Computed values

CuCrO4 [Cmcm], +1.6% uniaxial strain along [100] | DFT (PBEsol) | net spin moment 0.16 μB/atom
MnFe11Ir4 [Pm-3m], -1.6% biaxial strain in the (001) plane | DFT (r2SCAN) | net spin moment 2.44 μB/atom
Nb2Ru7Co3 [Pm] | DFT (PBEsol) | net spin moment 0.05 μB/atom
RhCo5Ni4 [P3m1], -2.25% biaxial strain in the (0001) plane, other dimensions held | DFT (PBEsol) | net spin moment 1.12 μB/atom
KGdRu2O6 [P4/mmm], on the lattice of KLaRu2O6 | LAK (remark: doubtful: the cells may be in different spin or electronic states, so their differences needn't come from the stated change) | net spin moment 1.10 μB/atom
LaCrO4 [I4_1/a], spins alternating (001) planes | hybrid DFT (HSE06) | net spin moment 0.00 μB/atom
V2MoO6 [P-31m], on the lattice of Ta2MoO6 | HSE03 | net spin moment 0.44 μB/atom
MnCu4Hg5 [P4/mmm], +2.4% biaxial strain in the (001) plane, other dimensions held | vdW-DF2 | net spin moment 0.39 μB/atom
MgZr4Co5 [P4/mmm] | DFT (r2SCAN) (remark: doubtful) | net spin moment 0.37 μB/atom
NpPd2Si2 [I4/mmm] | hybrid DFT (HSE06) (remark: not the ground state) | net spin moment 0.84 μB/atom
FeCoNi6B4 [Amm2] | DFT (r2SCAN) | net spin moment 0.39 μB/atom
CaFe3O4 [Pm-3m], spins 120° order | DFT-LDA | net spin moment 0.00 μB/atom
TaFe6In [P4/mmm] | LAK | net spin moment 1.73 μB/atom
MgCoIrSn [F-43m], +1.5% biaxial strain in the (110) plane | WC | net spin moment 0.07 μB/atom
NpPd2Ge2 [I4/mmm] | hybrid DFT (HSE06) | net spin moment 0.86 μB/atom
GaMnIr2 [P4/mmm], spins parallel | DFT-LDA | net spin moment 1.00 μB/atom
Hf2TiO5 [Cmc2_1], at 6 GPa | r2SCAN+D3(BJ) | net spin moment 0.25 μB/atom
MnFeCo16 [C2/m] | HISS | net spin moment 2.05 μB/atom
NbCu7 [Fm-3m] | DFT (r2SCAN) | net spin moment 0.23 μB/atom
MgAgAs-type ErNiSb, +2% biaxial strain in the (110) plane | HSE12s | net spin moment 1.00 μB/atom
MoAlF6 [Fm-3m] | DFT (r2SCAN) | net spin moment 0.38 μB/atom
Ti4MnCu3 [P4/mmm] | DFT (r2SCAN) | net spin moment 0.33 μB/atom
TiCo5Al4 [P4/mmm], +3% uniaxial strain along [110], other dimensions held | DFT (r2SCAN) | net spin moment 0.18 μB/atom
Rb2MnFeC6N6 [Fm-3m], +1% uniaxial strain along [111] | DFT (PBEsol) | net spin moment 0.06 μB/atom
CsUAgS3 [Cmcm] | DFT (PBEsol) | net spin moment 0.33 μB/atom
WCo2 [Fd-3m], spins ferromagnetic | LDA (VWN) | net spin moment 0.00 μB/atom
Zr5PtFe4 [P4/mmm], spins ferromagnetic | DFT (r2SCAN) | net spin moment 0.23 μB/atom
Ti2VMoSe8 [Cm] | r2SCAN+rVV10 | net spin moment 0.09 μB/atom
MgMnSe2 [P4/mmm], at 10 GPa | DFT-LDA (remark: not the ground state) | net spin moment 0.95 μB/atom
Pt4CoNi [P4/nmm], +1.5% shear strain between [110] and [001] | DFT (r2SCAN) | net spin moment 0.73 μB/atom
Ni2Cu4Al [R3m], -2.4% biaxial strain in the (0001) plane | OFR2 | net spin moment 0.05 μB/atom
CrSi [Pm-3m] | DFT (PBEsol) | net spin moment 0.46 μB/atom